crystal	space group	method	result
ordered PbTe0.5Se0.5	R-3m	HSE06+D3	static dielectric constant κ 146.1
Hg3TiMoO2F8	P-1	r2SCAN	volume 17.3 A^3/atom
Li5Ga4	P-3m1	r2SCAN	magnetization M 0.00 μ_B/atom
SrNbO3F	Cmc2_1	HSE06	calculated energy gap 4.87 eV
Li3YPdBi2	R3m	r2SCAN+rVV10	volume 21.0 A^3/atom
TiRh6Ir3	C2/m	r2SCAN	K_0 296 GPa; shear elastic modulus 168 GPa; Young's modulus E 424 GPa
AgTaO3	R-3c	HSE06	calculated E_g (direct) 3.51 eV
Rb2TlInBr6	Fm-3m	r2SCAN+rVV10	magnetization M 0.00 μ_B/atom
Sr3SnSeS3	R3m	a calculation of effective masses (r2SCAN on HSE06's structure, without spin-orbit coupling)	energy separation between the VBM and the opposite-spin valence band edge 0.00 eV; r2SCAN mean effective mass m* of the heavier carrier type 0.50 m_0
CsRbSnClF3	Pnma	r2SCAN+rVV10	heat of formation -2.60 eV per atom
Na9H4F5	Pmmn	HSE06+D3	volume 12.1 A^3/atom
RbVTeO6	Ima2	r2SCAN+rVV10	heat of formation -1.94 eV per atom